DFT results

Task: estimate the r2SCAN+U result for MgZrV₂O₆ (space group P1).
Answer: E_f -2.97 eV/atom

Task: estimate the r²SCAN result for Mg₂Ir₂Sn (space group Immm).
Answer: E_f -0.37 eV/atom

Task: estimate the r2SCAN+rVV10 result for C₆H₅N₂O₆Rb (space group P2₁/c).
Answer: E_f -0.47 eV/atom

Task: estimate the r²SCAN result for LiAgCuF₆ (space group C2/c).
Answer: E_f -1.91 eV/atom

Q: What does r²SCAN give for HfPd₅Sb (space group P4/mmm)?
A: The E_f is -0.67 eV/atom.

Q: What does r²SCAN give for Sr₂ZnTeS₅ (space group Cmc2₁)?
A: The E_f is -1.27 eV/atom.

Task: estimate the r2SCAN+rVV10 result for SnTe₂S₆ (space group C2/m).
Answer: E_f -0.11 eV/atom

Q: What does r²SCAN give for Ti₂VCo₃ (space group P-3m1)?
A: The E_f is -0.32 eV/atom.